DFT results

amorphous Al2O3 surface bearing 7.2 OH groups per nm², reaction [C6H4N3]* + MoCl5 → Cl* + [C6H4N3]MoCl4 at a full inhibitor layer of benzotriazole (bound by benzotriazole + OH* → C6H4N3* + H2O; 3.6 per nm²), less one molecule per cell,, 1.11 nm² supercell by HSE06-D3(BJ)//r²SCAN+rVV10 (remark: not checked against measurements; from a constrained structure, not a true saddle; one patch of a glass that a learned potential made; the slab has a lower form; the true top may be higher) -> TS energy relative to separated reactants -0.07 eV, barrier height measured from the adsorbed state 1.47 eV
reaction Hf(N(CH3)2)(NH)* + H* → Hf(NH)* + HN(CH3)2* on Hf/N-terminated HfN(100) by rev-vdW-DF2 (remark: this method puts whole depositions too far uphill; the program warned about an electronic state) -> reaction energy E_rxn, non-interacting separate adsorbates 1.51 eV
bare tungsten(110), reaction WCl5 → WCl4* + Cl* at a full inhibitor layer of bis(dimethylamino)dimethylsilane (bound by SiMe2(NMe2)2 → SiC4H12N* + C2H6N*; 1.3 per nm²), less one molecule per cell,, 1.48 nm² supercell by rev-vdW-DF2//r²SCAN+rVV10 (remark: not checked against measurements; from a constrained structure, not a true saddle) -> TS energy relative to separated reactants -5.93 eV
oxygen vacancy in amorphous In–Ga–O (In:Ga = 1:1), number of atoms: 180, sample index: 5 by HISS + transition-state theory with r²SCAN prefactors (remark: a learned potential made the glass; not checked against measurements) -> activation energy of the defect diffusion coefficient, charge +2, 100–400 °C 0.95 eV, log10 D_0 (cm²/s), q = +2, 100–400 °C -2.3
gas-phase reaction SiH4 → SiH2 + H2 by optB88-vdW//PBE0-D3(BJ) (remark: the same calculation in ωB97M-V missed its lab check) -> ΔH_rxn at 298 K 228.7 kJ mol⁻¹
the gas-phase dissociative ionization e⁻ + IBr → I⁺ + Br + 2 e⁻ by CCSD(T)//ωB97X-D3(BJ) (remark: not checked against measurements) -> thermochemical reaction threshold ΔE(0 K) 11.93 eV
bare Cu(100), ordered monolayer of the alkyne C6H10 (R-C≡CH → RCC* + ½ H2, R = butyl), 3.94 molecules per nm², 1 per cell by rev-vdW-DF2 (remark: this kind of calculation missed its lab check) -> coating thickness t (highest atom of the surface before coating to highest atom of the monolayer, H ignored) 4.9 Å
CH2CHCHCH* + O* → CH2CHCHC* + OH* on Ru(10-11) by rev-vdW-DF2 (remark: not checked against measurements) -> reaction energy E_rxn, non-interacting separate adsorbates -0.08 eV